Q: What does PET-OMAD, Reuss's bound at 300 K (on a structure that the potential relaxed and DFT didn't) give for lithium thioindate (Pmc2_1)?
A: The Reuss bulk modulus at 300 K from a machine-learning interatomic potential is 36 GPa.

Q: What does PET-MAD, Reuss's bound at 300 K, on a structure that the potential relaxed and DFT didn't give for Hf3Zr3IrAl2 (P-62m)?
A: The Reuss bulk modulus at 300 K from a machine-learning interatomic potential is 103.4 GPa.

Q: What does a learned potential, Reuss's bound at 300 K, on a structure that the potential relaxed and DFT didn't give for BaAu4Ge12 (Im-3)?
A: The Reuss bulk modulus at 300 K from a machine-learning interatomic potential is 93.4 GPa.

Q: What does a learned potential, Reuss's bound at 300 K, on a structure that the potential relaxed and DFT didn't give for SrCaSn (Pnma)?
A: The Reuss bulk modulus at 300 K from a machine-learning interatomic potential is 31.4 GPa.

Task: estimate the a learned potential, Reuss's bound at 300 K, on a structure that the potential relaxed and DFT didn't result for Tm2AgGe2 (P4/mbm).
Answer: Reuss bulk modulus at 300 K from a machine-learning interatomic potential 84.2 GPa

Task: estimate the a learned potential, Reuss's bound at 300 K, on a structure that the potential relaxed and DFT didn't result for NaLi2In (Fm-3m).
Answer: Reuss bulk modulus at 300 K from a machine-learning interatomic potential 23.1 GPa

Task: estimate the PET-OMat, Reuss's bound at 300 K (on a structure that the potential relaxed and DFT didn't) result for PrRuC2 (Amm2).
Answer: Reuss bulk modulus at 300 K from a machine-learning interatomic potential 168 GPa

Q: What does a learned potential, Reuss's bound at 300 K, on a structure that the potential relaxed and DFT didn't give for YPd2Ga (Pnma)?
A: The Reuss bulk modulus at 300 K from a machine-learning interatomic potential is 113.6 GPa.